Calculated properties

- V5Ga2C3 in R-3m, No. 166: r²SCAN bulk modulus 204 GPa
- PdTe5(110) surface in P2/m, No. 10: r2SCAN+rVV10 work function 4.8 eV
- Sc3SbTe2 in R-3m, No. 166: r2SCAN+rVV10 bulk modulus 71 GPa
- ZnBe2Te3 in Cc, No. 9: HSEsol electronic permittivity 7.11, lowest optical vibration at Γ 59 cm⁻¹, highest vibration at Γ, with the longitudinal shift 496 cm⁻¹
- Ca3Al3N5(10-1) surface in P-1, No. 2: r²SCAN semilocal ionisation energy 3.33 eV, semilocal electron affinity 0.15 eV
- PSe2 in P21, (10-1) surface: r2SCAN+rVV10 surface energy 0.2 J/m²
- Ag4Ga in P21/m, No. 11, spin-orbit: if heavy: linear response in r2SCAN electron-phonon coupling λ 0.39
- MnCo8 in I4/mmm, No. 139: r²SCAN net moment 2.0 μB per atom
- MgVO3 in Cmcm, No. 63, temperature: 300, grain: 50, mass of: Mg, mass: 114.8: Boltzmann equation in the hybrid HSE06, with Mg's mass set to 114.8 (remark: without scattering by spins) lattice thermal conductivity along b at 300 K by the Boltzmann equation in HSE06, with one element's mass changed 9.31 W/(m K), lattice thermal conductivity along c at 300 K by the Boltzmann equation in HSE06, with one element's mass changed 14.13 W/(m K), mean lattice thermal conductivity in grains of 50 nm at 300 K by the Boltzmann equation in HSE06, with one element's mass changed 5.88 W/(m K)
- Mg2(BO3)F in Pnma, No. 62: r²SCAN static permittivity 7
- AgAl3As2Te2 in P-4m2, No. 115: evGW0 from r2SCAN least direct gap by evGW0 2.11 eV
- SrPd4Ag8 in I4/mmm, No. 139: r²SCAN net moment 0.0 μB per atom
- zircon-type PrVO4: BSE on r2SCAN linear dichroism of the O K edge 1.43 Mb, depth of the O K edge's first peak under the conduction band by the Bethe-Salpeter equation 2.2 eV
- ThHf4N6 in Cmcm: r2SCAN+rVV10 energy of formation -2.0 eV per atom
- YCoGa3Ge in Cmcm, No. 63: r²SCAN shear modulus 52 GPa, Young's modulus 134 GPa
- TiNb3O6 in R-3, No. 148: AMSET without the carriers' screening of phonons (r2SCAN's bands fitted to HSE06's, with spin-orbit coupling) share of polar phonons in the pure crystal's scattering of holes at 900 K 94 %, ratio of the best axis's peak power factor with holes at 900 K by AMSET to the worst axis's at that doping 10.3, peak power factor with holes at 900 K by AMSET along the best axis 4.9 μW/(cm K²), conductivity with 10¹⁹ holes per cm³ at 900 K by AMSET 2 S/cm, mobility with 10¹⁹ holes per cm³ at 900 K by AMSET 1 cm²/(V s)
- HfNi4P2 in P42/mnm: Eliashberg theory (on r2SCAN's linear response, with PBEsol's spin-orbit correction) product of λ and the phonons' mean square energy in r2SCAN, with any correction for spin-orbit coupling 248 meV², logarithmic mean energy of the phonons that couple in r2SCAN, with any correction for spin-orbit coupling 20.0 meV
- EuF2 in Fm-3m: r²SCAN (remark: without scattering by electrons or spins) lattice thermal conductivity along a at 300 K by the Boltzmann equation in r2SCAN 6.17 W/(m K), lattice thermal conductivity along b at 300 K by the Boltzmann equation in r2SCAN 6.17 W/(m K), lattice thermal conductivity along c at 300 K by the Boltzmann equation in r2SCAN 6.17 W/(m K), mean lattice thermal conductivity with one isotope of each element at 300 K by the Boltzmann equation in r2SCAN 6.18 W/(m K), lattice thermal conductivity in its best direction at 300 K by the Boltzmann equation in r2SCAN 6.17 W/(m K)
- CdMnGa4S8 in P-4, No. 81: HSE06 computed band gap 3.4 eV
- ordered In0.875Al0.125P in F-43m, No. 216: r2SCAN+rVV10 energy of formation -0.4 eV per atom
- Cd3NpO6 in R-3, No. 148: r²SCAN energy of formation -2.0 eV per atom
- IrGeAs in Pmn21, No. 31: r2SCAN+rVV10 energy of formation -0.4 eV per atom
- CrAlB in Cmcm, No. 63: r²SCAN volume 10 Å³ per atom
- HfNiGe in Pnma, No. 62: PBEsol net moment 0.0 μB per atom
- Ca2Al3 in R-3m, No. 166: r²SCAN energy of formation -0.3 eV per atom
- ZnSc2O4 in Fd-3m: HSEsol net moment 0.0 μB per atom
- BaCu2O2(110) surface in I41/amd, No. 141: r²SCAN surface energy 0.8 J/m²
- Hf2Ta2C3(10-17) surface in R-3m, No. 166: LDA work function 4.3 eV
- K3SbS4 in I-43m, No. 217: r²SCAN electronic permittivity 3.80
- Y4Zr3O12 in P-1, No. 2: AMSET without the carriers' screening of phonons (r2SCAN's bands fitted to HSE06's, with spin-orbit coupling) mobility of electrons at 900 K by AMSET 1 cm²/(V s), peak power factor with electrons at 900 K by AMSET 1.3 μW/(cm K²), Seebeck coefficient with 10¹⁹ electrons per cm³ at 900 K by AMSET -500 μV/K, peak figure of merit with electrons at 900 K for an assumed lattice 0.12, mobility of electrons at 900 K by AMSET along the second-best axis 1 cm²/(V s), rate at which polar phonons scatter electrons in the pure crystal at 900 K 924.5 per ps
- RbN3 in P4/mmm, No. 123: r2SCANh, of the electrons alone, at long wavelengths birefringence 0.370, refractive index 1.533
- CsIrP in P4/nmm: r²SCAN volume 32 Å³ per atom